Calculated properties

- amorphous InGaZnO4 of low density (5.53 g/cm³), Zn atom (bonded to 5 O at 1.92 to 2.23 Å), defect-free, quenched sample 2: LAK on r2SCAN geometries (remark: such values missed their lab check; a learned potential made the glass) electric quadrupole interaction constant C_Q(⁶⁷Zn) -28.5 MHz